Formula  Case  Theory  Remark  Result
Si(111), with one H on each top Si atom  etch step (*Si)GeF3 + F2(g) → *SiF + GeF4(g) (F2 breaking the last Ge-Si back bond), 1.15 nm² cell  HSE06-D3(BJ)//r2SCAN+rVV10  not checked against measurements  ΔEr from isolated reactants to desorbed products -6.12 eV
amorphous SiO2 with 2.1 OSiMe3 and 2.1 OH per nm²  O atom (in O4Ru; bonded to Ru, and to Si of the surface) of reacted RuO4 (turned into CH3O4Ru (with CH3 from the slab, on Si)), coverage 0.69 per nm²  PBEsol ΔSCF on r2SCAN+rVV10 geometries  not checked against measurements; one small patch, and a learned potential made the glass; the surface is metastable, as it has a lower form; other products may be lower  EB(O 1s) − EB(O 1s, O bonded to Ru in RuO4 gas) -2.96 eV
gas-phase dissociative ionization e⁻ + C6F5 → C6F4⁺ (SMILES Fc1c#cc(F)c(F)c1F) + F + 2 e⁻  parent molecule: pentafluorophenyl radical  PBE0-D3(BJ)//ωB97X-D3(BJ)  not checked against measurements  thermochemical threshold at 0 K 13.76 eV
inward oxygen diffusion at Al3Ti(110) (Al-terminated)  initial state: most stable surface site, final state: most stable subsurface site down to 2.15 Å, moving atom: the most weakly adsorbed of 7 O per cell (10.0 nm⁻²), others remain adsorbed  BEEF-vdW + harmonic transition-state theory on rescaled rev-vdW-DF2 geometries and vibrations  not checked against measurements; the layer reconstructs the surface, and other reconstructions may be lower; metastable, as a structure with one of the layer's atoms under the surface lies lower; rough, as the saddle is mainly a motion of other atoms  log₁₀ k (T = 200 °C, k in s⁻¹) 3.6; log₁₀ k (T = 300 °C, k in s⁻¹) 5.3; log₁₀ k (T = 400 °C, k in s⁻¹) 6.4
clean (110) face of GaAs  reaction Be (adatom) + Ga (top layer) → Be (top layer) + Ga (adatom) (an adatom's exchange into the top layer), surface supercell of 1.35 nm²  ωB97M-V//r2SCAN+rVV10  not checked against measurements  activation barrier 0.39 eV; reverse barrier height Eb,rev 1.27 eV
the aqueous cleavage of the Ti-O bond of Ti(OH)2F-OTi(OH)3 (a cluster model of TiO2) by HF2⁻  3 further explicit waters, etchant at 1 mol/L, a path on which the metal first binds the new group  r2SCAN-D4/SMD//B3LYP-D4  this method missed its lab check; includes the metal's uptake of water; the metal may hold too few waters; forms with a further bridge, which can be much lower, were left out  relative free energy of the product complex (PC) at 25 °C, with the sum of the isolated reactants set to zero -52.7 kJ mol⁻¹
atomic Al adsorbed on Al-terminated γ-TiAl(110)  -  rev-vdW-DF2  this method missed its lab check  formation energy against Al(s) 0.23 eV
decomposition of surface-bound SiHOC(CH3)(CHC(CH3)(O)) to adsorbed acetylacetonate and adsorbed SiH on ruthenium (0001)  acac: acetylacetonate  harmonic transition-state theory on RPBE//rev-vdW-DF2  -  log10(kf/s⁻¹) at 200 °C 9.2; log10(kf/s⁻¹) at 300 °C 10.0; log10(kf/s⁻¹) at 400 °C 10.5; log10 kb (s⁻¹ per site, unit coverages) at 300 °C 9.0
a-In–Ga–Zn–O with cation ratio In:Ga:Zn = 10:1:1  O atom (bonded to 2 In and 1 Ga; 3.28 Å from the defect) at an O vacancy (charge 0; the missing O was bonded to 3 In; nearest metals In at 1.8 Å, In at 1.8 Å, In at 3.0 Å, In at 3.2 Å and In at 3.5 Å)  r2SCAN  not checked against measurements; a learned potential made the glass; with the core hole its sign may differ  ΔEB(O 1s, initial state) with respect to the pristine-film O average -0.30 eV; initial-state contribution to the O 1s binding energy shift, referenced to the same atom with no defect present -0.02 eV
the transition state of the gas-phase ligand exchange Rh(CH2CHCH2)3 + SiH(CH3)3 → RhH(CH2CHCH2)2 + Si(CH2CHCH2)(CH3)3  singlet path  ωB97X-D3(BJ)  -  absolute frequency of the imaginary mode 202 cm^-1; Rh–Si bond length (additional bond between the reactants) 2.55 angstrom; Rh-Si MBO (additional reactant–reactant bond) 0.40; sum of Hirshfeld atomic charges Σq over the fragment from reactant 1 0.08 e
a-In–Ga–Zn–O with cation ratio In:Ga:Zn = 1:1:4  O atom (of a hydroxyl; neighbours Zn at 2.07 Å (which has 4 O), In at 2.22 Å (5 O); H at 0.998 Å; 1.0 Å from the defect) at interstitial H (charge +1; as a hydroxyl; nearest metals Zn at 2.5 Å, In at 2.6 Å, Ga at 2.7 Å, In at 2.8 Å and Zn at 2.9 Å)  r2SCAN  such values missed their lab check; a learned potential made the glass  C_Q(¹⁷O) 3.76 MHz; quadrupole asymmetry parameter η 0.68
gaseous ethylene glycol  O atom (bonded to H and C; O-C 1.42 Å), isolated, in vacuum  HSE06 ΔSCF on r2SCAN+rVV10 geometries  -  O 1s CEBE (vs. vacuum, calibrated to one measured line) 538.63 eV; ΔBE(O 1s) vs. gas-phase H2O (reference O bonded to 2 H) -1.27 eV